Computed values

formula	symmetry	system	theory	remark	result
Ag₆SrF₈	R3̄	conduction-band electrons	HSE06 with spin–orbit coupling	-	Seebeck coefficient at 900 K (doping 1e+18 per cm³) -578 μV/K; Seebeck coefficient at 900 K (doping 1e+19 per cm³) -381 μV/K; Seebeck coefficient at 900 K (doping 1e+20 per cm³) -193 μV/K; Seebeck coefficient at 900 K (doping 1e+21 per cm³) -59 μV/K
SnGaBa₂P	P2₁/m	holes	HSE06 with spin–orbit coupling	-	Seebeck coefficient at 900 K (doping 1e+18 per cm³) 63 μV/K; Seebeck coefficient at 900 K (doping 1e+19 per cm³) 105 μV/K; Seebeck coefficient at 900 K (doping 1e+20 per cm³) 154 μV/K; Seebeck coefficient at 900 K (doping 1e+21 per cm³) 53 μV/K
Nb₂BaO₆	Pmma	conduction-band electrons	HSE06 with spin–orbit coupling	-	Seebeck coefficient at 900 K (doping 1e+18 per cm³) -667 μV/K; Seebeck coefficient at 900 K (doping 1e+19 per cm³) -469 μV/K; Seebeck coefficient at 900 K (doping 1e+20 per cm³) -272 μV/K; Seebeck coefficient at 900 K (doping 1e+21 per cm³) -97 μV/K
Ga₂AuCuS₄	I4̄	conduction-band electrons	r2SCAN with spin–orbit coupling	The undoped crystal's own electrons and holes change the coefficient by 10 μV/K or more up to 10¹⁸ per cm³ at 900 K, and the second set's often at heavier doping and lower temperature too. Those values hang on the gap, and on giving electrons and holes the same relaxation time. r2SCAN usually makes a gap too narrow. HSE06 gives these bands a gap of 1.59 eV	Seebeck coefficient at 900 K (doping 1e+18 per cm³) -367 μV/K; Seebeck coefficient at 900 K (doping 1e+19 per cm³) -208 μV/K; Seebeck coefficient at 900 K (doping 1e+20 per cm³) -77 μV/K
PON	Cc	electrons	r2SCAN with spin–orbit coupling	-	Seebeck coefficient at 900 K (doping 1e+18 per cm³) -665 μV/K; Seebeck coefficient at 900 K (doping 1e+19 per cm³) -467 μV/K; Seebeck coefficient at 900 K (doping 1e+20 per cm³) -275 μV/K; Seebeck coefficient at 900 K (doping 1e+21 per cm³) -123 μV/K
Cu₃Ba₂P₄	Ibam	holes	r2SCAN with spin–orbit coupling	The undoped crystal's own electrons and holes change the coefficient by 10 μV/K or more up to 10²¹ per cm³ at 300 K, up to 10²¹ at 600 K and up to 10²¹ at 900 K, and the second set's often at heavier doping and lower temperature too. Those values, of which some even have their sign reversed, hang on the overlap, and on giving electrons and holes the same relaxation time. r2SCAN can close a real gap. HSE06 gives these bands no gap	Seebeck coefficient at 900 K (doping 1e+18 per cm³) 1 μV/K; Seebeck coefficient at 900 K (doping 1e+19 per cm³) 1 μV/K; Seebeck coefficient at 900 K (doping 1e+20 per cm³) 0 μV/K; Seebeck coefficient at 900 K (doping 1e+21 per cm³) -11 μV/K
In₅Sr₃	Cmcm	conduction-band electrons	r2SCAN with spin–orbit coupling	The undoped crystal's own electrons and holes change the coefficient by 10 μV/K or more up to 10²¹ per cm³ at 300 K, up to 10²¹ at 600 K and up to 10²¹ at 900 K, and the second set's often at heavier doping and lower temperature too. Those values, of which some even have their sign reversed, hang on the overlap, and on giving electrons and holes the same relaxation time. r2SCAN can close a real gap. HSE06 gives these bands no gap	Seebeck coefficient at 900 K (doping 1e+18 per cm³) 21 μV/K; Seebeck coefficient at 900 K (doping 1e+19 per cm³) 21 μV/K; Seebeck coefficient at 900 K (doping 1e+20 per cm³) 21 μV/K; Seebeck coefficient at 900 K (doping 1e+21 per cm³) 28 μV/K
InSbSe₃	Cmc2₁	holes	HSE06 with spin–orbit coupling	-	Seebeck coefficient at 900 K (doping 1e+18 per cm³) 109 μV/K; Seebeck coefficient at 900 K (doping 1e+19 per cm³) 418 μV/K; Seebeck coefficient at 900 K (doping 1e+20 per cm³) 260 μV/K; Seebeck coefficient at 900 K (doping 1e+21 per cm³) 97 μV/K
WAlO₄	C2/m	conduction-band electrons	HSE06 with spin–orbit coupling	-	Seebeck coefficient at 900 K (doping 1e+18 per cm³) -814 μV/K; Seebeck coefficient at 900 K (doping 1e+19 per cm³) -616 μV/K; Seebeck coefficient at 900 K (doping 1e+20 per cm³) -417 μV/K; Seebeck coefficient at 900 K (doping 1e+21 per cm³) -218 μV/K
CuAg₃S₂	I4₁/a	holes	r2SCAN with spin–orbit coupling	The undoped crystal's own electrons and holes change the coefficient by 10 μV/K or more up to 10¹⁸ per cm³ at 900 K, and the second set's often at heavier doping and lower temperature too. Those values hang on the gap, and on giving electrons and holes the same relaxation time. r2SCAN usually makes a gap too narrow. HSE06 gives these bands a gap of 1.94 eV	Seebeck coefficient at 900 K (doping 1e+18 per cm³) 748 μV/K; Seebeck coefficient at 900 K (doping 1e+19 per cm³) 602 μV/K; Seebeck coefficient at 900 K (doping 1e+20 per cm³) 404 μV/K; Seebeck coefficient at 900 K (doping 1e+21 per cm³) 208 μV/K
BeLiBO₃	P1̄	holes	r2SCAN with spin–orbit coupling	The holes are so heavy that they may hop rather than move in bands, which the calculation assumes	Seebeck coefficient at 900 K (doping 1e+18 per cm³) 872 μV/K; Seebeck coefficient at 900 K (doping 1e+19 per cm³) 674 μV/K; Seebeck coefficient at 900 K (doping 1e+20 per cm³) 476 μV/K; Seebeck coefficient at 900 K (doping 1e+21 per cm³) 277 μV/K
Ta₆Ca₄O₁₉	I23	conduction-band electrons	r2SCAN with spin–orbit coupling	-	Seebeck coefficient at 900 K (doping 1e+18 per cm³) -588 μV/K; Seebeck coefficient at 900 K (doping 1e+19 per cm³) -391 μV/K; Seebeck coefficient at 900 K (doping 1e+20 per cm³) -202 μV/K; Seebeck coefficient at 900 K (doping 1e+21 per cm³) -58 μV/K
BaCu2SnS4	P3121	holes	HSE06 with spin–orbit coupling	-	Seebeck coefficient at 900 K (doping 1e+18 per cm³) 681 μV/K; Seebeck coefficient at 900 K (doping 1e+19 per cm³) 483 μV/K; Seebeck coefficient at 900 K (doping 1e+20 per cm³) 289 μV/K; Seebeck coefficient at 900 K (doping 1e+21 per cm³) 123 μV/K
PbBAsO₅	P3₁	conduction-band electrons	r2SCAN with spin–orbit coupling	-	Seebeck coefficient at 900 K (doping 1e+18 per cm³) -709 μV/K; Seebeck coefficient at 900 K (doping 1e+19 per cm³) -511 μV/K; Seebeck coefficient at 900 K (doping 1e+20 per cm³) -314 μV/K; Seebeck coefficient at 900 K (doping 1e+21 per cm³) -126 μV/K
ZrCu2P2	P-3m1	electrons	r2SCAN with spin–orbit coupling	The undoped crystal's own electrons and holes change the coefficient by 10 μV/K or more up to 10²¹ per cm³ at 300 K, up to 10²¹ at 600 K and up to 10²¹ at 900 K, and the second set's often at heavier doping and lower temperature too. Those values hang on the overlap, and on giving electrons and holes the same relaxation time. r2SCAN can close a real gap. HSE06 gives these bands no gap	Seebeck coefficient at 900 K (doping 1e+18 per cm³) -3 μV/K; Seebeck coefficient at 900 K (doping 1e+19 per cm³) -3 μV/K; Seebeck coefficient at 900 K (doping 1e+20 per cm³) -4 μV/K; Seebeck coefficient at 900 K (doping 1e+21 per cm³) -12 μV/K
AgAsSe₃F₆	C2/m	conduction-band electrons	r2SCAN with spin–orbit coupling	-	Seebeck coefficient at 900 K (doping 1e+18 per cm³) -724 μV/K; Seebeck coefficient at 900 K (doping 1e+19 per cm³) -526 μV/K; Seebeck coefficient at 900 K (doping 1e+20 per cm³) -329 μV/K; Seebeck coefficient at 900 K (doping 1e+21 per cm³) -142 μV/K
ZnCa₂P₂	Cmc2₁	conduction-band electrons	HSE06 with spin–orbit coupling	-	Seebeck coefficient at 900 K (doping 1e+18 per cm³) -571 μV/K; Seebeck coefficient at 900 K (doping 1e+19 per cm³) -374 μV/K; Seebeck coefficient at 900 K (doping 1e+20 per cm³) -195 μV/K; Seebeck coefficient at 900 K (doping 1e+21 per cm³) -91 μV/K
SrCl₂·2H₂O	C2/c	holes	r2SCAN with spin–orbit coupling	-	Seebeck coefficient at 900 K (doping 1e+18 per cm³) 776 μV/K; Seebeck coefficient at 900 K (doping 1e+19 per cm³) 578 μV/K; Seebeck coefficient at 900 K (doping 1e+20 per cm³) 380 μV/K; Seebeck coefficient at 900 K (doping 1e+21 per cm³) 185 μV/K
Zn(NO₃)₂·2H₂O	P2₁/c	holes	HSE06 with spin–orbit coupling	-	Seebeck coefficient at 900 K (doping 1e+18 per cm³) 781 μV/K; Seebeck coefficient at 900 K (doping 1e+19 per cm³) 582 μV/K; Seebeck coefficient at 900 K (doping 1e+20 per cm³) 384 μV/K; Seebeck coefficient at 900 K (doping 1e+21 per cm³) 189 μV/K
ZnSe	R3m	holes	r2SCAN with spin–orbit coupling	-	Seebeck coefficient at 900 K (doping 1e+18 per cm³) 654 μV/K; Seebeck coefficient at 900 K (doping 1e+19 per cm³) 456 μV/K; Seebeck coefficient at 900 K (doping 1e+20 per cm³) 264 μV/K; Seebeck coefficient at 900 K (doping 1e+21 per cm³) 112 μV/K
InCdPS	R3m	holes	r2SCAN with spin–orbit coupling	-	Seebeck coefficient at 900 K (doping 1e+18 per cm³) 666 μV/K; Seebeck coefficient at 900 K (doping 1e+19 per cm³) 471 μV/K; Seebeck coefficient at 900 K (doping 1e+20 per cm³) 279 μV/K; Seebeck coefficient at 900 K (doping 1e+21 per cm³) 122 μV/K
bazirite (ZrBaSi₃O₉)	-	conduction-band electrons	r2SCAN with spin–orbit coupling	-	Seebeck coefficient at 900 K (doping 1e+18 per cm³) -770 μV/K; Seebeck coefficient at 900 K (doping 1e+19 per cm³) -571 μV/K; Seebeck coefficient at 900 K (doping 1e+20 per cm³) -373 μV/K; Seebeck coefficient at 900 K (doping 1e+21 per cm³) -173 μV/K
Ag3CrO4Cl	P4/nmm	electrons	r2SCAN with spin–orbit coupling	The undoped crystal's own electrons and holes change the coefficient by 10 μV/K or more up to 10¹⁸ per cm³ at 900 K, and the second set's often at heavier doping and lower temperature too. Those values hang on the gap, and on giving electrons and holes the same relaxation time. r2SCAN usually makes a gap too narrow. HSE06 gives these bands a gap of 2.25 eV	Seebeck coefficient at 900 K (doping 1e+18 per cm³) -664 μV/K; Seebeck coefficient at 900 K (doping 1e+19 per cm³) -573 μV/K; Seebeck coefficient at 900 K (doping 1e+20 per cm³) -377 μV/K; Seebeck coefficient at 900 K (doping 1e+21 per cm³) -188 μV/K
Ag₃AsS₄	P4̄3n	conduction-band electrons	r2SCAN with spin–orbit coupling	The undoped crystal's own electrons and holes change the coefficient by 10 μV/K or more up to 10¹⁸ per cm³ at 900 K, and the second set's often at heavier doping and lower temperature too. Those values hang on the gap, and on giving electrons and holes the same relaxation time. r2SCAN usually makes a gap too narrow. HSE06 gives these bands a gap of 1.38 eV	Seebeck coefficient at 900 K (doping 1e+18 per cm³) -283 μV/K; Seebeck coefficient at 900 K (doping 1e+19 per cm³) -276 μV/K; Seebeck coefficient at 900 K (doping 1e+20 per cm³) -145 μV/K; Seebeck coefficient at 900 K (doping 1e+21 per cm³) -104 μV/K